The initial uptake of HfCl4 after the inhibitor tris(dimethylamino)(methyl)silane (100 Pa; a layer with a one-molecule gap in each cell wherever it stays) on bare W(110) versus amorphous Si3N4 with 4.3 NH2 and 4.3 NH per nm² (precursor at 10 Pa) was studied in transition-state theory on r²SCAN+rVV10 (no better than guessing on published processes) (remark: this method missed its lab check on sticking probabilities; first steps on ideal surfaces, not a film's selectivity; one patch of a glass that a learned potential made; the slab has a lower form; this approach missed its lab check on selectivity; uptake on Si3N4 may be too high; uptake on W(110) may be too high), where its orders of magnitude by which uptake on W(110) is faster than on Si₃N₄ at 150 °C equals 0.0, its orders of magnitude by which uptake on W(110) is faster than on Si₃N₄ at 250 °C equals 0.0 and its orders of magnitude by which uptake on W(110) is faster than on Si₃N₄ at 350 °C equals 0.0.